According to DFT-r2SCAN, Ga4Fe3Si [P-1, No. 2] has a largest atomic moment of 2.41 μB, a magnetisation of 0.00 T, a size of the spin polarisation at Fermi level of 0.00 % and a lead of parallel spins over the best other order of -35 meV per magnetic atom.
At the DFT-r2SCAN level, Al4V5 [I4/mmm, No. 139] shows a largest atomic moment of 0.93 μB, a magnetisation of 0.00 T, a size of the spin polarisation at Fermi level of 0.00 % and a lead of parallel spins over the best other order of -7 meV per magnetic atom.